Q: What does r²SCAN+rVV10 give for a surface Si atom (bonded to 3 N, and to O of the adsorbate; 2.3 Å below the adsorbate-free surface's top heavy atom) beside reacted Mo(CO)6 (turned into C6H2MoNO6 (with NH2 from the slab, on Si)) on amorphous Si3N4 slab terminated by NH2 (4.3 nm⁻²) and NH (4.3 nm⁻²) (surface concentration Γ = 0.86 nm⁻²) (remark: one small patch, and a learned potential made the glass; the surface is metastable, as it has a lower form; other products may be lower)?
A: The shortest Si–N bond is 1.68 Å, the max. Si-N bond distance is 1.70 Å and the Si–O bond length to the adsorbate is 1.67 Å.